Computed values

| crystal | space group | system | theory | remark | result |
|---|---|---|---|---|---|
| C at the Σ3 (111)[1-10] symmetric tilt grain boundary in bcc Mo | - | one solute atom per 0.69 nm² | DFT (r2SCAN) | this method missed its lab check | E_seg,min (from a bulk Mo interstitial site, negative if bound) -2.44 eV |
| gaseous POBr2 | - | name: dibromooxophosphorus | ωB97M-V//ωB97X-D3(BJ) | - | proportion of Br 4p character in the vertically ionised molecular orbital 38 %; proportion of P 3p character in the vertically ionised molecular orbital 21 %; proportion of O 2p character in the vertically ionised molecular orbital 20 %; proportion of P 3s character in the vertically ionised molecular orbital 17 %; portion of the vertically ionised orbital falling outside the shells occupied in the free atoms 4 %; r_rms of the orbital vacated on vertical ionisation 2.0 angstrom |
| Cu with native oxide, represented by Cu2O(100) bearing 5.6 bridging OH/nm², compared to a-SiO2 bearing 4.1 OH/nm² | - | initial uptake of HfCl4 after the inhibitor (dimethylamino)trimethylsilane (100 Pa; a full layer wherever it stays), P_prec = 10 Pa | transition-state theory on HSE06-D3(BJ)//r2SCAN+rVV10 (no better than guessing on published processes) | r2SCAN+rVV10 missed its lab check on sticking probabilities; first steps on ideal surfaces, not a film's selectivity; one patch of a glass that a learned potential made; the limits are for a further step that takes 1 s or no time; the slab has a lower form; this approach missed its lab check on selectivity; uptake on SiO2 may be too high; uptake on oxidised Cu is rough | lower-bound estimate of the decadic logarithm of the uptake-rate ratio of oxidised Cu to SiO2 at 150 °C -7.2; lower-bound estimate of the decadic logarithm of the uptake-rate ratio of oxidised Cu to SiO2 at 250 °C -5.3; upper limit of lg(R_Cu,ox/R_SiO2) at T = 150 °C 0.5; upper limit of lg(R_Cu,ox/R_SiO2) at T = 250 °C 0.3 |
| electron-induced dipolar dissociation of gaseous SnCl3(OCH2CF3) into Cl⁻ and rearranged SnCl2(OCH2CF3)⁺ | - | - | ωB97M-V//ωB97X-D3(BJ) | not checked against measurements | thermochemical threshold at 0 K 8.12 eV |
| *SiCl2I2 → *SiCl2I + *I on C54-TiSi2(111) (Si-terminated) | - | - | rev-vdW-DF2 | this method missed its lab check | ETS − EIS, with the adsorbed reactant as initial state 0.20 eV; transition-state energy relative to the gas-phase reactant -0.41 eV |
| AuAl | P21/m | r2SCAN structure, axes b < a < c | LAK + Boltzmann transport with a constant mean free path | the same calculation in r2SCAN missed its lab check; so anisotropic that a polycrystal's value can lie far from the mean | single-band carrier concentration at 295 K from the absolute value of the mean RH 9.74 ×10²² cm⁻³; ratio of Hall mobility to mean free path (in nm) at 295 K 0.470 cm²/Vs |
| gas-phase dissociative ionization e⁻ + MoCpCl(CO) → MoCpCl + CO⁺ + 2 e⁻ | - | - | ωB97M-V//ωB97X-D3(BJ) | not checked against measurements | thermochemical threshold at 0 K 15.47 eV |
| ruthenium | P6_3/mmc, hexagonal | isolated 1.17 nm thick (10-10) slab, 10-layer slab, Ru-terminated on both sides with an as-cut outer interlayer spacing of 0.78 Å, ordered N adlayer on the top surface at 8.7 atoms/nm², transport along [1-210] at 300 K | RPBE on rescaled r2SCAN geometries | not checked against measurements; functionals differ widely on its moments | ballistic Landauer conductance per width 17.8 G₀/nm; ballistic conductance per unit cross-sectional area 1.17 ×10¹⁵ S/m²; ballistic conductance per unit area relative to bulk 0.813; σ/σ_bulk in the constant relaxation time approximation with τ = τ_bulk 0.560; relative contribution of the majority spin channel to the total ballistic conductance 50 %; G_bal/G_bal,clean along the same crystal direction 0.872 |
| bare (001) surface of monoclinic HfO2 | - | C atom (bonded to O and 2 C, and to O of the surface) of intact adsorbed acetylacetone (enol), adsorbed at a surface density of 0.95 × 10¹⁴ per cm² | HSE06 ΔSCF on r2SCAN+rVV10 geometries | not checked against measurements; the surface is metastable, as it has a lower form; at best metastable, as a reacted form is lower; a bond of the surface opens | C 1s core-level binding energy shift ΔEB referenced to C bonded to O and 2 C in the free Hacac molecule (1.25, 1.43 and 1.50 Å from its heavy neighbors) 0.66 eV |
| disordered RuO2 layer on Ru(0001), with 3.8 OH per nm² (a model of ruthenium's native oxide) | - | pyridine adsorbed, lateral cell area 1.57 nm², under 10 Pa of gas | transition-state theory on r2SCAN+rVV10 | not checked against measurements; includes a rearrangement of the surface; one patch of a glass that a learned potential made | log10 of the equilibrium fractional coverage of the molecular (non-dissociated) precursor state at 250 °C, ignoring its reactions 0.0 |
| gaseous SiHCl2I⁻ | - | doublet, anion of: dichloroiodosilane | ωB97X-D3(BJ) | - | interatomic distance d(Si-H) 1.488 angstrom; shortest Si–Cl bond length (central atom to ligand) 2.115 angstrom; longest Si–Cl distance from the central atom to a ligand 2.206 angstrom; interatomic distance d(Si-I) 2.739 angstrom; θ_Cl-Si-Cl 100 deg; smallest ∠(Cl–Si–H) 97 deg |
| baddeleyite (zirconia) | - | O_i center, charge -1, spin 1/2, about C1 symmetry, nucleus: O with 1 O at 2.04 Å and 3 Zr at 2.10 to 2.21 Å, 2.04 Å from the atom with the most spin | PBEsol on HSE06 geometries | this charge is never the stable one | Fermi contact hyperfine coupling a_iso of ¹⁷O -35.2 MHz; uniaxial hyperfine constant b of the oxygen-17 nucleus (A∥ = a + 2b) -61.1 MHz; ¹⁷O quadrupole coupling constant -3.98 MHz; net unpaired spin inside the atomic Voronoi polyhedron 0.381 electrons |
| V_O + H near the interface of a-Al2O3 on a-InGa3Zn2O8 | - | 2.6 Å from interface 1 on the amorphous InGa3Zn2O8 side | hybrid DFT (HSE06) | one site in one model; the passivant doesn't stay bonded at the defect | total spin magnetic moment (q = +3) 0.00 μ_B; nearest-neighbour distance of the H atom (H–O), q = +3 0.968 angstrom; IAO charge of the H atom, charge state +3 0.38 e |
| iPr-dad adsorbed on Ni/Si-terminated NiSi(111) | - | iPr-dad: 1,4-diisopropyl-1,4-diazabutadiene | rev-vdW-DF2 | this method missed its lab check; the surface itself rearranges | adsorption energy E_ads (negative = bound) -3.49 eV; E_form (ref. CH4(g), NH3(g), H2(g)) 4.80 eV |
| oxygen vacancy with 2 incorporated hydrogen atoms near the interface of amorphous Al2O3 on amorphous In3GaZn2O8 | - | 2.6 Å from interface 1 on the amorphous In3GaZn2O8 side | HISS | one site in one model; the passivant doesn't stay bonded at the defect; includes a wider rearrangement of the stack; not checked against measurements | −ΔE for the capture of 2 free H atoms, EF at the CBM of a-In3GaZn2O8 4.71 eV |
| clean Mo(110) vs. hydroxylated m-ZrO2(-111) with 4.5 bridging OH/nm² | - | initial uptake of bis(tert-butylimido)bis(dimethylamido)molybdenum with no inhibitor, P_prec = 10 Pa | transition-state theory on rev-vdW-DF2//r2SCAN+rVV10 (no better than guessing on published processes) | this method missed its lab check on sticking probabilities; first steps on ideal surfaces, not a film's selectivity; this approach missed its lab check on selectivity; uptake on Mo(110) may be too high | log10 of the relative uptake rate on Mo(110) versus ZrO2 at 150 °C 0.2 |
| anatase (TiO2)_8 containing 3 substitutional Sn at Ti positions | - | single stress-free SQS cell, P2 | r2SCAN+rVV10 | not checked against measurements | avg. bond distance for Sn 2.043 angstrom; d_min of Sn bonds 2.030 angstrom; effective co-ordination number of tin 6; maximum deviation of tin from its ideal crystallographic position 0.04 angstrom; avg. bond distance for Ti 1.955 angstrom; d_min of Ti bonds 1.893 angstrom |
| clean Cu(111) | - | surface Cu atom (bonded to 9 Cu, and to O of the adsorbate; 0.1 Å above the adsorbate-free surface's top heavy atom) beside intact adsorbed CF3COOH, adsorbed at a surface density of 1.14 × 10¹⁴ per cm² | r2SCAN+rVV10 | - | shortest Cu-Cu bond distance 2.53 angstrom; maximum Cu–Cu bond length 2.57 angstrom; Cu(surface)-O(adsorbate) bond distance 2.12 angstrom |
| P2O5-SiO2 glass with an atomic ratio Si:P of 8:1 (model composition Si32P4O74) | - | reaction Si-O + HCl → Si-Cl + H-O of one molecule with one Si-O bond, at one 1.63 Å bond picked for a low product, with the attacked Si bonded to 4 O, and the leaving O to 2 Si at an angle of 137° to the bond, in the product | r2SCAN+rVV10 | the glass is a bond-switching model | d(Si–O) between the attacked and leaving atoms 3.26 angstrom; Si···Cl separation of the attacked centre and the guest molecule's Cl 2.03 angstrom; Cl–H distance (Cl from the molecule, H the transferred atom) 5.06 angstrom; d(O_leaving–H_transferred) 0.97 angstrom |
| iridium | Fm-3m, cubic | randomly distributed B interstitials, mean over directions with stationary atoms, 5.8 defects for every 100 sites of the host lattice | PBEsol + Kubo-Greenwood | not checked against measurements; spin-orbit coupling, which is left out, would probably raise it | ρ0 10.6 uOhm cm; residual electrical resistivity normalized by defect concentration 1.8 μΩ cm per % of sites |
| a-SiCN:H with 39 at.% H (modeled as Si36N22C28H54) | - | one H2 molecule, at one supercell's bottleneck, with a closest H–H contact of 2.22 Å and its centre 2.03 Å from the nearest atom of the empty host | transition-state theory on r2SCAN+rVV10 | not checked against measurements; the glass is a bond-switching model; uncertain by an order of magnitude or more; a real film may be far more permeable | decimal logarithm of the permeability P (mol m⁻¹ s⁻¹ Pa⁻¹) of that simulation cell in the dilute-gas limit at 25 °C -14.2; decimal logarithm of the permeability P (mol m⁻¹ s⁻¹ Pa⁻¹) of that simulation cell in the dilute-gas limit at 200 °C -13.5; decimal logarithm of the permeability P (mol m⁻¹ s⁻¹ Pa⁻¹) of that simulation cell in the dilute-gas limit at 400 °C -13.1 |
| non-crystalline Ga-Zn oxide of metal composition Ga:Zn = 1:1 | - | O atom (neighbours Ga at 1.85 Å (which has 3 O), Ga at 1.88 Å (4 O), Zn at 1.92 Å (3 O); 2.8 Å from the defect) at an O vacancy (charge 0; the missing O was bonded to 2 Ga and 2 Zn; nearest metals Zn at 1.7 Å, Ga at 1.8 Å, Ga at 1.8 Å, Zn at 2.6 Å and Zn at 3.1 Å) | HSE06 on r2SCAN geometries | such values missed their lab check; a learned potential made the glass | ¹⁷O quadrupole coupling constant (C_Q) 6.54 MHz; ηQ 0.47 |
| surface reaction SiCl3CH2CHCH2* → SiCl2CH2CHCH2* + Cl* on the Si-terminated MnP-type RhSi(011) surface (axes b < a < c) | - | - | RPBE//rev-vdW-DF2 | - | transition-state energy relative to the gas-phase reactant 1.23 eV |
| gaseous Mo(O2CH)3 | - | name: tris(formato)molybdenum | PBE0-D3(BJ)//ωB97X-D3(BJ) | not checked against measurements | vertical ionization potential 8.78 eV; AIE 8.03 eV; EA (vertical) 0.31 eV; adiabatic electron affinity EA_ad 1.25 eV; negative-ion vertical detachment energy 3.34 eV |
| gas-phase dissociation BMe2(NH3) → BMe2 + NH3 | - | - | r2SCAN-D4//ωB97X-D3(BJ) | not checked against measurements | bond dissociation energy at 0 K 0.85 eV |
| In-Ga-Zn oxide (amorphous, 1:3:6 metal atomic ratio) | - | Zn atom (neighbours O at 1.91, 1.96 and 2.01 Å; H at 1.71 Å; nearest metal Zn at 2.89 Å; 1.71 Å from the defect) at interstitial H (charge -1; as H on metal; nearest metals Zn at 1.7 Å, In at 1.8 Å, In at 2.7 Å, Zn at 3.3 Å and In at 3.4 Å) | HSE06 on r2SCAN geometries | such values missed their lab check; a learned potential made the glass; usually not the lowest form at this charge; the sign means little, as η is near 1 | C_Q (e²qQ/h) of ⁶⁷Zn 19.9 MHz; ηQ 0.98 |
| In-Ga-Zn oxide (amorphous, 4:1:1 metal atomic ratio) | - | O atom (of a hydroxyl; neighbours In at 2.22 Å (which has 6 O), In at 2.28 Å (5 O), In at 2.30 Å (5 O); H at 1.007 Å; 1.01 Å from the defect) at interstitial H (charge +1; as a hydroxyl; nearest metals In at 2.7 Å, Ga at 2.7 Å, In at 2.7 Å, In at 2.8 Å and In at 2.9 Å) | DFT (r2SCAN) | not checked against measurements; a learned potential made the glass; without the cell's charged background, about 0.2 eV higher per unit of positive charge; with the core hole its sign may differ | initial-state O 1s core-level binding energy shift relative to the O average in the defect-free film 1.35 eV; initial-state contribution to the O 1s binding energy shift, referenced to the same atom with no defect present 1.50 eV |
| polar orthorhombic Hf0.5Zr0.5O2 (space group 29) with cation-site Zn at 3.12% and compensating O vacancies on 1.56% of the O sublattice | - | fully relaxed (zero stress), one Zr16Hf15ZnO63 SQS realization, single ferroelectric domain, Voigt axes 1 ∥ long lattice vector and 3 ∥ P counted from fluorite | DFT (PBEsol) | not checked against measurements | elastic stiffness constant C44 79 GPa; elastic stiffness constant C55 79 GPa; elastic stiffness constant C66 114 GPa |
| gaseous RhH(OAc)2⁺ | - | doublet, cation of: bis(acetato)hydridorhodium | ωB97X-D3(BJ) | - | largest oxygen–rhodium–oxygen bond angle 177 deg |
| [VO(H2O2)(O2)2]⁻ in aqueous solution | - | roughly pentagonal pyramidal, singlet, ligand bound by 4 O and 1 OH, protonated at O and coordinated O; ligand, in any protonation state: peroxide | B3LYP-D4/C-PCM with no outer waters | - | length of the shortest bond between V and the ligand's O 1.840 angstrom; longest bond length from V to the ligand's O 1.873 Å; bond length from V to the ligand's OH 2.155 Å; V–O distance (terminal oxo) 1.606 angstrom |
| third transition state in the aqueous cleavage of the Ge-Ge bond of Ge(OH)3-GeH3 (a cluster model of germanium) by HF | - | 3 further explicit waters, etchant at 1 mol/L, associative path; at this point: H transfer | ωB97M-V/SMD//B3LYP-D4 | - | intrinsic atomic orbital partial charge on the central germanium atom 1.86 e; IAO charge q(Ge) of the leaving atom -0.17 e |
| amorphous SiO2 surface with an OH density of 4.1 nm⁻² | - | reaction [CHO2]* + HfCl4 → Cl* + [CHO2]HfCl3 at a full inhibitor layer of HCOOH (bound by HCOOH + OH* → CHO2* + H2O; 4.1 per nm²), less one molecule per cell,, 1.45 nm² of surface per supercell | r2SCAN+rVV10 | not checked against measurements; one patch of a glass that a learned potential made; the slab has a lower form | adsorbed-product state energy with respect to the isolated reactants -1.01 eV; energy of the separated products relative to the separated reactants 0.17 eV |